Computed values

compound  symmetry  theory  remark  E_form [eV atom⁻¹]
Al3As5GaIn  #8  DFT-PBEsol  -  -0.35
ordered Mg0.2Zn0.8O  #8  DFT-PBE  doubtful: it includes the strain energy of another functional's geometry  -1.65